1. gaseous TiCl2Br2⁻, doublet, anion of: dibromodichlorotitanium: ωB97X-D3(BJ) Hirshfeld charge on Ti 0.22 e, net charge on each Cl atom from Hirshfeld population analysis -0.30 e, net charge on each Br atom from Hirshfeld population analysis -0.31 e, Hirshfeld spin population on the Ti atom 0.90, Hirshfeld spin population on each Cl atom 0.02, Hirshfeld spin population on each Br atom 0.03